First-principles data

DFT-r2SCAN gives ZnAl5 (space group P63/mmc) a net magnetic moment μ of 0.0 μB per atom.
DFT-r2SCAN predicts that Ru2B3 (space group R-3m) has a formation energy per atom of -0.3 eV/atom.
r2SCAN+U gives Nb3V5O20 (space group P4) a crystal density of 3.92 g cm⁻³ and an energy relative to competing phases of 16 meV atom⁻¹.
r2SCAN+rVV10 gives Mg2Pd3O8 (space group C2/m) a crystal density of 5.68 g cm⁻³, an energy relative to competing phases of 34 meV atom⁻¹ and a cohesive energy of 4.34 eV/atom.